A freestanding sheet of ZrSSe (strained +1% along both in-plane axes) was studied in PBEsol, where its theoretical Eg (direct) equals 1.208 eV.
Ni₄Co₂FeMn in Pmm2 (uniaxially strained by +2.4% along [001]) was studied in PBEsol, where its longest center-to-vertex distance in the Fe coordination polyhedron equals 2.484 Å and its ⟨ε⊥⟩ equals -0.815 %.
ordered Sn₀.₅Si₀.₅O₂ in I4̄ was studied in PBE0, where its theoretical E_gap equals 5.8 eV.
Within LDA, CrTiN2 in P4/mmm (on the lattice of CrZrN2) is found to have a density of states within about 0.2 eV of the Fermi energy of 0.467 states/eV per atom, a Fermi velocity averaged over the Fermi surface of 4.408 10⁵ m/s, an electron spin polarization in an energy window around EF of 8.33 % and a largest atomic spin magnetic moment of 2.559 Bohr magnetons.
Within Tersoff (force field), GeSi2 in Cm (-0.8% uniaxial strain along [010]) is found to have an E_strain of 0.565 meV atom⁻¹ and a longitudinal stress in uniaxial tension (+) or compression (−) of -0.967 GPa.
Within PET-MAD-S 1.6 (machine-learned potential), PbVCSn in Pmm2 is found to have a V/N of 23 Å^3/atom.
Ga₃PAsSb in Imm2 was studied in MACE-MPA-0 (machine-learned potential), where its V/N equals 25 Å^3/atom.
Within PBE, V₃Bi₃N₈ in Pm (uniaxially strained by -2.4% along [100]) is found to have an E_strain of 1.681 meV atom⁻¹ and a longitudinal stress in uniaxial tension (+) or compression (−) of -1.114 GPa.
6H-silicon carbide (under biaxial strain of +1% in the (0001) plane) was studied in HSE06@PBE, where its theoretical E_gap equals 2.9 eV. In experiments on unstrained SiC (6H, P63mc), the band gap is 2.86 eV (300 K).
Within PBE, CSi₃ in P3m1 is found to have a density of states within about 0.2 eV of the Fermi energy of 0.244 states/eV per atom and a Fermi velocity averaged over the Fermi surface of 5.640 10⁵ m/s.
HfTiCrN₃ in P3m1 (under biaxial strain of -2% in the (0001) plane) was studied in PBE, where its density of states within about 0.2 eV of the Fermi energy equals 0.375 states/eV per atom, its electron spin polarization in an energy window around EF equals 2.19 %, its largest atomic spin magnetic moment equals 2.244 Bohr magnetons, its E_strain equals 12.81 meV atom⁻¹ and its average in-plane stress (σxx + σyy)/2 (tensile > 0) equals -10.46 GPa.
ZrSrBaGeO₆ in F4̄3m was studied in LDA (remark: doubtful: it includes the strain energy of another functional's geometry), where its formation energy from the elements equals -3.2 eV atom⁻¹.